Simulation summary

compound & case & theory & Cu rise (t = 13.57 fs) [Å] & Cu rise (t = 24.73 fs) [Å] & Cu rise (t = 38.92 fs) [Å] & Cu rise (t = 54.69 fs) [Å] & Cu rise (t = 69.46 fs) [Å] & Cu rise (t = 90.45 fs) [Å] \\
\hline
O/Cu(111) at a coverage of 1.5 atoms/nm² & recoil ejection of Cu from the surface, Cu kicked along the outward surface normal with 6.243 eV, bonded by 9 Cu-Cu and 1 Cu-O bonds, 1.09 Å beneath the topmost atom, 0.66 nm² supercell, T = 0 K, single trajectory & r2SCAN molecular dynamics & 0.58 & 1.02 & 1.55 & 2.08 & 2.52 & 3.04 \\